Compound	Space group	Case	Method	Remark	Substitution energy [eV]
In₃Np	Pm-3m, No. 221	Y atom occupying a Np lattice site, sublattice concentration 1/8	SevenNet-l3i5 (machine-learned potential)	-	-1.69
orthorhombic ruthenium diboride	-	Al atom occupying a B lattice site, sublattice concentration 1/16	r2SCAN	-	1.87
BeAg2SnS4	I-42m	Bi substituting for Sn, 1 in 4	r2SCAN	doubtful	1.30
Co5B2P	Fmmm	Ru substituting for Co (4-fold site), 1 in 20	r2SCAN	-	0.82
ordered Sc₀.₄Ga₀.₂Al₀.₄N	R-3m, No. 166	Sn atom occupying a Ga lattice site, sublattice concentration 1/4	PBEsol	-	1.88
Bi3Te2S	P-3m1	B substituting for S, 1 in 6	PET-OMAD-S (machine-learned potential)	doubtful: it includes the strain energy of another functional's geometry	4.11
Ba2TiRuO6	P4/mmm	F substituting for O (next to 2 Ru), 1 in 18	PBEsol	-	-0.62
Au₁₂Pd₃V	P4/mmm, No. 123	Co atom occupying a Pd lattice site (site 2 of 2), sublattice concentration 1/6	r2SCAN	-	0.90
UAgCu4	F-43m	Ta substituting for U, 1 in 4	PBEsol	not the ground state; doubtful	-0.29
ZnRhScMg	F-43m, No. 216	Pd atom occupying a Rh lattice site, sublattice concentration 1/8	OFR2	doubtful: it includes the strain energy of another functional's geometry	-0.27
potassium metathioborate	R-3c, No. 167	Rb atom occupying a K lattice site, sublattice concentration 1/6	PBEsol	-	0.00
La₂MgGeO₆	R-3, No. 148	Zr atom occupying a La lattice site, sublattice concentration 1/6	HSE06	-	3.40
Cu₇Ag	Cmmm, No. 65	Li atom occupying an Ag lattice site, sublattice concentration 1/4	r2SCAN	-	-0.44
Mg2TiGa	P4/mmm	Mo substituting for Ti, 1 in 8	PET-OMat-S (machine-learned potential)	-	0.99
Na2CaPbCl6	R3	S substituting for Cl (site 2 of 2), 1 in 18	HSE06	-	2.97
MnLaGe	P4/nmm, No. 129	Sn atom occupying a Ge lattice site, sublattice concentration 1/8	LDA	doubtful: it includes the strain energy of another functional's geometry	0.41
Nb3Au2	I4/mmm	La substituting for Nb (next to 5 Au and 9 Nb), 1 in 15	vdW-DF3-opt1	doubtful: it includes the strain energy of another functional's geometry	1.10
Sn₃Sr₉O₂	P-3m1, No. 164	Bi atom occupying a Sn lattice site (site 2 of 2), sublattice concentration 1/6	PET-OMat-S (machine-learned potential)	-	-0.16
LaGe₂TaO₈	I-4, No. 82	In atom occupying a Ge lattice site (site 1 of 2), sublattice concentration 1/4	TM	doubtful: it includes the strain energy of another functional's geometry	1.66
yttrium disilicide	P6/mmm, No. 191	Be atom occupying a Si lattice site, sublattice concentration 1/16	PET-OMat-S (machine-learned potential)	-	-0.75
δ3-molybdenum mononitride	-	Al atom occupying a Mo lattice site (site 1 of 2), sublattice concentration 1/16	vdW-DF3-opt2	doubtful: it includes the strain energy of another functional's geometry	0.30
Zr₄C₂SbS	P-6m2, No. 187	Hf atom occupying a Zr lattice site (site 1 of 2), sublattice concentration 1/16	HSE06	-	0.16
GaZn₂Sc₃	P-3m1, No. 164	Zr atom occupying a Sc lattice site (8-fold site), sublattice concentration 1/18	PET-MAD-S 1.6 (machine-learned potential)	-	0.39
AuYO	P4/nmm, No. 129	Zr atom occupying an Y lattice site, sublattice concentration 1/8	PBEsol	-	0.60
AlPtFeHf	F-43m, No. 216	Zn atom occupying an Al lattice site, sublattice concentration 1/8	PBEsol	-	0.81
Fe₂RuBa₃O₉	P-3m1, No. 164	Os atom occupying a Fe lattice site, sublattice concentration 1/4	r2SCAN	doubtful	0.52
In₃PAs₂	P2₁, No. 4	Mg atom occupying an In lattice site (site 2 of 3), sublattice concentration 1/12	HSE06	doubtful: it includes the strain energy of another functional's geometry	0.34
TaWMo2Co12	P-6m2	V substituting for Mo, 1 in 6	SevenNet-l3i5 (machine-learned potential)	-	-0.33
L12 Ru₃Nb	-	Hf atom occupying a Nb lattice site, sublattice concentration 1/8	r2SCAN	-	-0.21
HfNi2Si2	I4/mmm	Sn substituting for Si, 1 in 10	BEEF-vdW	-	2.17
Hf2ZrS4Se2	-	V substituting for Zr in a sheet, 1 in 4	HSE06	doubtful: it includes the strain energy of another functional's geometry	2.50
CuRbC₂	P4₂/mmc, No. 131	Ba atom occupying a Rb lattice site, sublattice concentration 1/8	r2SCAN	-	-0.84